{"compound": "GdV0.75Ga0.25O3", "space_group": "Pnma", "system": "random alloy", "method": "r²SCAN+U", "mean V–O NN distance [Å]": 2.02, "mean Ga–O NN distance [Å]": 2.00}
{"compound": "Al0.938Ti0.062N", "space_group": "P63mc", "system": "random alloy", "method": "r²SCAN", "mean Al–N NN distance [Å]": 1.89, "mean Ti–N NN distance [Å]": 2.01}
{"compound": "Sc₀.₂₅Ta₀.₇₅B₂", "space_group": "P6/mmm", "system": "disordered solid solution", "method": "r²SCAN", "mean Ta–B NN distance [Å]": 2.44, "mean Sc–B NN distance [Å]": 2.45}
{"compound": "Fe0.75Ga1.25O3", "space_group": "R-3c", "system": "random alloy", "method": "r²SCAN+U", "mean Fe–O NN distance [Å]": 2.03, "mean Ga–O NN distance [Å]": 2.00}